DFT results

| Compound | Symmetry | Case | Theory | Result |
|---|---|---|---|---|
| pyroxene CaZnGe$_2$O$_6$ | - | - | DFT (r2SCAN) | mean on site force constant (Ca) 121 N/m; mean on site force constant (Zn) 134 N/m; mean on site force constant (Ge) 578 N/m; mean on site force constant (O) 253 N/m |
| La$_5$B$_4$N$_9$ | #57 | at 600 K | DFT (r2SCAN) | frequency below which heat is carried (50%) 51 cm-1; frequency below which heat is carried (90%) 187 cm-1 |